DFT results

- [Ca(C₄H₅O₆)(H₂O)₇]⁺(aq), square antiprismatic, singlet, ligand bound by 1 carboxyl O, protonated at alcohol O ×2 and carboxyl O; ligand, in any protonation state: L-tartrate: ωB97M-V/SMD//B3LYP-D4 with no outer waters Ca–O(carboxy) WBI 0.07, lowest Ca–O(H2O) WBI 0.05, largest Ca–water Wiberg bond order 0.06